| crystal | space group | functional | magnetic moment [Bohr magnetons per atom] |
|---|---|---|---|
| CuDySb2 | P4/nmm | r2SCAN | 1.18 |